Crystal & Case & Theory & Remark & Net s spin on the atom (in its PAW sphere) [electrons] \\
\hline
amorphous InGaZnO4 of low density (5.24 g/cm³) & H atom (neighbours Ga at 1.65 Å (which has 4 O), Zn at 1.75 Å (3 O); nearest O at 2.80 and 2.82 Å) at an O vacancy holding one H (charge 0; as H on metal; the missing O was bonded to 1 In, 1 Ga and 1 Zn; nearest metals Ga at 1.7 Å, Zn at 1.9 Å, Zn at 2.9 Å, In at 3.1 Å and In at 3.6 Å) & r2SCAN meta-GGA & a learned potential made the glass; it may ionize in a larger cell & 0.002 \\